Calculated properties

When a gain peak (mostly the O-H stretch of hydrogen-bonded OH bonded to two Hf; the lower in wavenumber of 2 such) in the infrared difference spectrum (after less before, reacting groups only, field normal to the surface, 20 cm-1 line width) of the step O-H* + MoF6 → O-MoF5* + HF on hydroxylated monoclinic HfO2(-111), with 2.3 terminal OH and 2.3 bridging OH per nm² (1.3 nm² cell) is calculated with r2SCAN+rVV10 (remark: not checked against measurements; other bonds also changed, which the equation doesn't show; the product may have lower forms), the integrated absorption intensity A gained per cell, as for one IR line of equal height is 30 km/mol. When a surface O atom (bonded to Si, and to Al of the adsorbate; 0.4 Å below the adsorbate-free surface's top heavy atom; one of 2 alike) beside the adsorbed product of the step O-H* + O-AlCl2* → (O)2AlCl* + HCl (earlier: AlCl3 monomer binds at O-H and loses Cl as HCl) on α-cristobalite SiO$_{2}$ (101) with silanol number α$_{OH}$ = 4.9 nm⁻² (single silanols) (surface coverage 0.61 nm⁻²) is calculated with r2SCAN+rVV10 (remark: the product may have lower forms), the internuclear distance of the oxygen-silicon bond is 1.61 Å and the substrate–adsorbate bond distance d(O–Al) is 1.74 Å. We ran TASK on r2SCAN geometries on Zn2SnO4 (P4122) with W on 12.5% of the Sn sites (1.5×10²¹ cm⁻³) (periodic array of neutral dopants, at the undoped r2SCAN lattice, no spin-orbit coupling) (remark: not checked against measurements) and found that its calculated majority-spin in-gap impurity band centroid above the valence band edge is 2.81 eV, its calculated E$_{min}$ − E$_{VBM}$ for the majority-spin impurity band in the gap is 2.68 eV, its calculated energy above E$_{v}$ of the top of the majority-spin impurity band in the band gap is 2.94 eV, its filling fraction of the dopant-induced majority-spin band in the gap is 100 %, its W-projected weight of the in-gap impurity band (majority spin) is 73 % and its contribution from the neighbours of W to the impurity band in the band gap (majority spin) is 15 %. We ran r2SCAN on HSE06 geometries on the Mg–Ga complex ($\mathrm{Mg_{Al}}$–$\mathrm{Ga_{Al}}$) in 2H-AlN (charge 0, spin 1/2, about Cs symmetry, nucleus: N with 3 Al at 1.84 to 1.88 Å and 1 Mg at 1.99 Å, 3.31 Å from the atom with the most spin, mean of 2 alike) (remark: the sign means little, as η is near 1) and found that its ¹⁴N quadrupole coupling constant e²qQ/h is 0.55 MHz. When gaseous GaH2(NEt2) (name: (diethylamido)dihydridogallium) is calculated with G0W0@ωB97X-D3(BJ)//ωB97X-D3(BJ) (remark: not checked against measurements), the E$_{B}$ of occupied level 8 (numbered from the HOMO, degenerate levels grouped) is 14.1 eV, the E$_{B}$ of occupied level 9 (numbered from the HOMO, degenerate levels grouped) is 14.5 eV, the E$_{B}$ of occupied level 10 (numbered from the HOMO, degenerate levels grouped) is 15.0 eV, the E$_{B}$ of occupied level 11 (numbered from the HOMO, degenerate levels grouped) is 16.0 eV, the E$_{B}$ of occupied level 12 (numbered from the HOMO, degenerate levels grouped) is 16.8 eV and the E$_{B}$ of occupied level 13 (numbered from the HOMO, degenerate levels grouped) is 18.8 eV. When MoO$_{2}$I$_{2}$ + H$_{2}$O$_{2}$ → MoO$_{2}$(OOH)I + HI (gas-phase protonolysis) is calculated with ωB97X-D3(BJ), the Mo-O distance (new bond, first product) is 1.92 Å, the Mayer bond order of the new Mo-O bond in the first product is 1.05, the Hirshfeld partial charge on the Mo atom of the first product is 0.85 e, the distance between the newly bonded H and I atoms in the second product is 1.61 Å and the BO_Mayer(H–I) of the new bond in product 2 is 0.99. When Sb_Ta substitutional defect in amorphous Ta$_{50}$Si$_{20}$N$_{30}$ (site average) is calculated with RPBE on r2SCAN geometries (remark: not checked against measurements; a learned potential made the glass; some hops differ from the host atom's; sites were chosen for an easy hop of the host's atom), the E$_{bind}$ to an adjacent Ta vacancy (> 0 for attraction) is 0.82 eV and the ΔQ relative to Ta self-diffusion (ΔE$_{m}$ − E$_{b}$, vacancy mechanism, E$_{b}$ > 0 for attraction) is -2.11 eV. We ran r2SCAN on monoclinic (P21/c) HfO2 with Gd on 12.5% of the cation sites and F on 6.25% of the anion sites (stress-free, one quasi-random Hf28Gd4O60F4 cell) (remark: not checked against measurements) and found that its mean high-frequency relative permittivity is 4.37. When an N atom (bonded to 2 H and C, and to Mo of the surface) of intact adsorbed MeNH2 on pristine molybdenum (110) substrate (surface coverage 0.89 nm⁻²) is calculated with PBEsol ΔSCF on r2SCAN+rVV10 geometries (remark: its lab check passed, but had no case like this), the N 1s binding energy (referenced to the Fermi level, calibrated to one measured line) is 400.00 eV. When the reaction Se-Se + H2 → Se-H + H-Se of one molecule with one Se-Se bond in As$_{2}$Se$_{3}$ (amorphous) (reacting bond 2.37 Å long, chosen for a low transition-state energy, attacked atom Se bonded to 1 Se and 1 As, leaving atom Se bonded to 1 Se and 1 As, angle 86° to the bond) is calculated with PBE0-D3(BJ) on r2SCAN+rVV10 geometries (remark: barely checked against measurements; a learned potential made the glass; other bonds change too; probably about 0.2 eV too low, to judge by coupled cluster on molecules), the relative TS energy ΔE$_{TS}$ (w.r.t. the gas-phase reactant and guest-free glass) is 1.31 eV and the barrier height from the molecule's lowest-energy configuration adjacent to the bond is 1.35 eV. We ran LAK ΔSCF on r2SCAN geometries on a Ga atom (neighbours O at 1.81, 1.84 and 1.87 Å; H at 1.57 Å; nearest metal Ga at 2.94 Å; 1.57 Å from the defect) at interstitial H (charge -1; as H on metal; nearest metals Ga at 1.6 Å, Ga at 2.3 Å, Ga at 2.4 Å, Ga at 2.9 Å and In at 3.2 Å) in amorphous In-Ga oxide (In:Ga = 1:5) (remark: not checked against measurements; a learned potential made the glass; usually not the lowest form at this charge; without the cell's charged background, about 0.2 eV higher per unit of positive charge) and found that its Ga 2p core-level shift (CLS) from the mean Ga binding energy in the pristine film is -0.41 eV. We ran LAK on r2SCAN geometries on an O atom (bonded to 3 In and 1 Ga; 2.77 Å from the defect) at an O vacancy with one H 3.6 Å away (charge -1; as H on metal; the missing O was bonded to 2 In and 1 Ga; the metals nearest to the vacant site are Zn at 1.5 Å, In at 1.9 Å, Zn at 2.1 Å, Zn at 2.6 Å and Ga at 3.0 Å) in amorphous InGaZnO4 (cooled at 270 K/ps) (remark: such values missed their lab check; a learned potential made the glass; metals trap two of the electrons, and in HSE06 such forms are almost never as stable as charge +1; includes a lasting rearrangement of the glass) and found that its C_Q(¹⁷O) is -1.60 MHz. We ran r2SCAN+rVV10 on a Ta atom (bonded to 5 Cl, and to N of the surface) of intact adsorbed TaCl5 on Si(100)-(2×1):H,NH$_{2}$ with one of each on every dimer and all NH$_{2}$ along the same edge of the row (surface coverage 0.85 nm⁻²) and found that its shortest Ta–Cl bond length is 2.28 Å, its longest Ta–Cl bond is 2.35 Å, its Ta–N bond length to the surface is 2.27 Å and its height z (z = 0 at the top heavy atom of the adsorbate-free surface) is 2.0 Å. We ran PBE0-D3(BJ)//ωB97X-D3(BJ) on the gas-phase silylation NbH3Cp2 + Si2H6 → NbH2(SiH3)Cp2 + SiH4 (remark: not checked against measurements) and found that its heat of reaction ΔH at 298 K is -44.9 kJ mol⁻¹. We ran PBEsol ΔSCF on r2SCAN+rVV10 geometries on a C atom (in C9H17N2Zr; bonded to H, 2 C and Zr; one of 5 alike) of the adsorbed product of the step Si-H* + ZrCp(NMe2)3 → Si-Zr(C5H5)(NMe2)2* + HNMe2 on Si$_{0.5}$Ge$_{0.5}$(100)(2×1) surface with one hydrogen atom bonded to each end of every dimer (surface coverage 0.82 nm⁻²) (remark: not checked against measurements; one random arrangement of the alloy; the product may have lower forms) and found that its C 1s core-level shift (CLS) vs. C bonded to H, 2 C and Zr in gas-phase ZrCp(NMe2)3 is -0.22 eV. When a H interstitial ($\mathrm{H_{i}}$) in zinc-blende ZnS (charge +1, atom: Zn with 3 S at 2.25 Å, 2.1 Å from the defect) is calculated with r2SCAN ΔSCF (remark: such values missed their lab check, which had only other elements), the Zn 2p core-level shift relative to the perfect crystal is 1.13 eV, the Zn 2p initial-state CLS vs. defect-free bulk is 1.22 eV and the final-state relaxation contribution to the Zn 2p BE shift from the perfect-lattice value is -0.09 eV.